DFT results

1. Ba2Al7Ge (space group P-4m2): PBEsol wavenumber of the lowest-lying optical phonon at the Brillouin zone centre (negative if imaginary) 51.64 cm⁻¹, phonon-limited basal-plane resistivity at 300 K 17.39 micro-ohm cm, phonon-limited resistivity along the c axis at 300 K 162.2 micro-ohm cm, electron-phonon coupling strength λ 0.374, electron mean free path (EMFP) at 300 K 9.447 nm
2. Ni3V2O8 (space group P-1): r2SCAN wavenumber of the lowest-lying optical phonon at the Brillouin zone centre (negative if imaginary) 118.6 cm⁻¹
3. NiS (space group R-3m): LDA wavenumber of the lowest-lying optical phonon at the Brillouin zone centre (negative if imaginary) 159.5 cm⁻¹
4. InGaScP3 (space group P6_3mc): PBEsol wavenumber of the lowest-lying optical phonon at the Brillouin zone centre (negative if imaginary) 18.65 cm⁻¹
5. BaPdO3 (space group P6_322): PBEsol wavenumber of the lowest-lying optical phonon at the Brillouin zone centre (negative if imaginary) -54.67 cm⁻¹, ε_∞ (isotropic average) 5.313, mean long-wavelength refractive index 2.305
6. Ta3ZrW2 (space group P4/mmm), on the lattice of Ta3NbW2: PBEsol wavenumber of the lowest-lying optical phonon at the Brillouin zone centre (negative if imaginary) 66.90 cm⁻¹
7. beta-V2O5 (space group P2_1/m), +2.4% uniaxial strain along [100]: r2SCAN+D3(BJ) wavenumber of the lowest-lying optical phonon at the Brillouin zone centre (negative if imaginary) 88.67 cm⁻¹
8. MgGa2Se4 (space group R-3m): r2SCAN+D3(BJ) wavenumber of the lowest-lying optical phonon at the Brillouin zone centre (negative if imaginary) 35.94 cm⁻¹
9. In3BP2As2 (space group Amm2): HSE06 wavenumber of the lowest-lying optical phonon at the Brillouin zone centre (negative if imaginary) 34.10 cm⁻¹
10. La2AgSi3 (space group P-6m2): PBEsol wavenumber of the lowest-lying optical phonon at the Brillouin zone centre (negative if imaginary) 103.2 cm⁻¹, phonon-limited basal-plane resistivity at 300 K 39.40 micro-ohm cm, phonon-limited resistivity along the c axis at 300 K 223.6 micro-ohm cm, electron mean free path (EMFP) at 300 K 3.402 nm
11. Tl4PI (space group R-3m), on the lattice of Cs4PI: r2SCAN wavenumber of the lowest-lying optical phonon at the Brillouin zone centre (negative if imaginary) -89.71 cm⁻¹
12. WTaAl2 (space group Cmmm): PBEsol wavenumber of the lowest-lying optical phonon at the Brillouin zone centre (negative if imaginary) 44.59 cm⁻¹
13. LiAlTe2 (space group P-3m1): PBEsol wavenumber of the lowest-lying optical phonon at the Brillouin zone centre (negative if imaginary) 95.10 cm⁻¹, ε_∞ (isotropic average) 11.12, mean long-wavelength refractive index 3.335
14. Au2Al2Se3S (space group Pm): PBEsol+D3(BJ) (remark: doubtful: it relaxed to a cell whose proportions differ from the given one's by over 8%) wavenumber of the lowest-lying optical phonon at the Brillouin zone centre (negative if imaginary) 42.23 cm⁻¹
15. CsAg2Cl3 (space group Immm): r2SCAN wavenumber of the lowest-lying optical phonon at the Brillouin zone centre (negative if imaginary) 32.41 cm⁻¹, ε_∞ (isotropic average) 3.342, mean long-wavelength refractive index 1.828
16. LiVSe3 (space group Cm): optB88-vdW wavenumber of the lowest-lying optical phonon at the Brillouin zone centre (negative if imaginary) 66.58 cm⁻¹
17. LaBi2O4Br (space group P4/mmm): vdW-DF-cx wavenumber of the lowest-lying optical phonon at the Brillouin zone centre (negative if imaginary) 55.32 cm⁻¹
18. TiF2Cl2 (space group P2/c), at 4.5 GPa: HSE06+D3(BJ) wavenumber of the lowest-lying optical phonon at the Brillouin zone centre (negative if imaginary) 77.58 cm⁻¹
19. IrPdCuAl (space group F-43m), -0.5% uniaxial strain along [110]: r2SCAN wavenumber of the lowest-lying optical phonon at the Brillouin zone centre (negative if imaginary) 156.1 cm⁻¹
20. Ag3PO4 (space group P-3m1), +0.5% uniaxial strain along [11-20]: PET-OMAD-S (machine-learned potential) wavenumber of the lowest-lying optical phonon at the Brillouin zone centre (negative if imaginary) 48.68 cm⁻¹
21. CoPdP (space group P4/nmm): PBEsol wavenumber of the lowest-lying optical phonon at the Brillouin zone centre (negative if imaginary) 79.79 cm⁻¹
22. wurtzite CdS, +2% uniaxial strain along [0001], other dimensions held: PBEsol wavenumber of the lowest-lying optical phonon at the Brillouin zone centre (negative if imaginary) 44.23 cm⁻¹
23. YCuSn (space group P6_3mc), on the lattice of ZrCuSn: HSE06 wavenumber of the lowest-lying optical phonon at the Brillouin zone centre (negative if imaginary) 123.2 cm⁻¹
24. MgF2 (space group Pbcn): r2SCAN wavenumber of the lowest-lying optical phonon at the Brillouin zone centre (negative if imaginary) 151.3 cm⁻¹, directionally averaged lattice thermal conductivity κ_L at 300 K 15.00 W/(m K), average lattice thermal conductivity of the isotopically pure crystal at 300 K 15.18 W/(m K) [lab value: MgF2 (P42/mnm): thermal conductivity = 0.151 W/(cm K) (293 K)]